rhombohedral HgGaSbTe in No. 160, point defect H_{i} by a hydrogen-like model (on r2SCAN+rVV10's band mass) (remark: a hydrogen-like estimate) -> defect's deepest level, from the nearer band edge 0.00 eV, defect's donor level, below the conduction-band bottom 0.00 eV
triclinic Sr16Y7Bi8SiO48 in No. 2 by r2SCANh -> calculated band gap 0.00 eV
LaWN3 in R3c by HSE06 (on a learned potential's structures, which DFT didn't relax again where its forces were small, with any size correction from that potential's own relaxations, and in HSE06's lattice) -> migration barrier for interstitial Cu along the easiest path, by HSE06 1.147 eV
hexagonal ThFeCo4Si3 in No. 176 by r²SCAN (remark: the magnetic order is undecided) -> largest atomic moment 2.02 μB, magnetisation 0.06 T, size of the spin polarisation at Fermi level 9 %, lead of parallel spins over the best other order 0.0 meV per magnetic atom
columbite-type MgNb2O6, gap: HSE06, wavelength: 589, thickness: 500 by an independent-particle absorption spectrum (r2SCAN, shifted to HSE06's gap) -> calculated height of the onset of absorption above the band gap 0.06 eV, refractive index at 589 nm 2.18, birefringence at 589 nm 0.111
monoclinic Bi2(SeO3)2(SeO4) in No. 15, point defect P_{Se} by the study of a defect (r2SCAN, against HSE06's band edges, with one trapped carrier's self-interaction removed) -> defect's formation energy in mid-gap, under the growth that favours it -0.49 eV
cubic ScNi4Zn in No. 216, (111) slab, NSP calculation by r²SCAN -> surface energy 2.06 J/m2
pyrochlore Y2Hf2O7 by r²SCAN -> electronic permittivity by r2SCAN 4.20
orthorhombic Y4IrSi3 in No. 25 by r²SCAN -> volume 21.9 Å³/atom
cubic Hf2MoTl in No. 225 by r²SCAN -> bulk modulus 146 GPa
tetragonal ScInS3 in No. 141 by HSE06 with spin-orbit coupling -> calculated band gap 2.41 eV
rhombohedral Sr2SeS in No. 166 by HSE06 -> calculated least direct gap 3.76 eV
tetragonal SrLa4Sn15C in No. 123, NSP calculation by r²SCAN -> density 7.18 g/cm³, cohesive energy 3.90 eV/atom, states at Fermi level 0.393 per eV per atom
hexagonal MgNi6Ga6 in No. 191 by r²SCAN -> bulk modulus 147 GPa
tetragonal Cu2InBTe4 in No. 82 by HSE06 with spin-orbit coupling where it matters, at 300 K -> density-of-states mass of the holes in HSE06 0.38 mₑ
rhombohedral MgTi3Co4 in No. 166 by r²SCAN -> bulk modulus 145 GPa
trigonal Fe5Ge in No. 164, (01-11) slab by r²SCAN -> surface energy 2.17 J/m2
MgIn2S4 in P4122 by r2SCAN+rVV10 -> calculated least direct gap 1.75 eV
monoclinic Li5Nb7S14 in No. 15 by r²SCAN -> density 4.25 g/cm³, energy above competing phases -2 meV/atom, cohesive energy 5.09 eV/atom, states at Fermi level 0.28 per eV per atom
BiIn4Te3 in I4/mmm, (101) surface by RPBE (remark: perhaps lowered by a distortion) -> surface energy 0.15 J/m2
orthorhombic ZnInAsTe in No. 31 by the study of doping limits (r2SCAN, against HSE06's band edges) -> n-type doping limit below the conduction-band bottom -0.061 eV
rhombohedral ZnAlPSe in No. 160 by a fit to the RPA's screening (on r2SCAN's bands) -> inverse range of the screening 1.22 Å⁻¹
AgGa2 in P4/mmm by r2SCAN+rVV10 -> bulk modulus 79 GPa
rhombohedral NiVF6 in No. 148 by r2SCAN+rVV10, without spin-orbit coupling, averaged at 300 K, over all directions -> mean hole mass 28.39 mₑ
monoclinic K2TeSe3 in No. 14, (100) slab by r²SCAN (remark: on (100), next to Se) -> barrier to splitting adsorbed CH4 in r2SCAN 2.70 eV, barrier to splitting gaseous CH4 in r2SCAN 2.613 eV, energy of CH4's fragments side by side in r2SCAN 1.16 eV, transition-state energy for splitting CH4 in r2SCAN 2.61 eV
trigonal Rb2NbF6 in No. 164 by HSE06 -> calculated band gap 2.40 eV
tetragonal Ce2NiGa10 in No. 139, (107) slab by r²SCAN -> adsorption energy of H by r2SCAN -0.45 eV, adsorption energy of N by r2SCAN -0.76 eV, adsorption energy of H less that of N by r2SCAN 0.31 eV
trigonal BaMg2Bi2 in No. 164 by r²SCAN -> energy of formation -0.80 eV/atom
orthorhombic ZnTa2O6 in No. 60 by HSE06 -> calculated least direct gap 4.73 eV; vs experimental value: band gap 4.36 eV
chalcopyrite Ga2SbAs, (102) slab by the study of adsorption in HSE06+D4 (starting from r2SCAN's structures) -> adsorption energy of O by HSE06+D4 0.80 eV, adsorption energy of S by HSE06+D4 -0.33 eV, adsorption energy of O less that of S by HSE06+D4 1.132 eV
rhombohedral AgMgF3 in No. 167 by r²SCAN -> energy of formation -2.77 eV/atom
orthorhombic ScTaO4 in No. 60 by r²SCAN -> energy of formation -3.40 eV/atom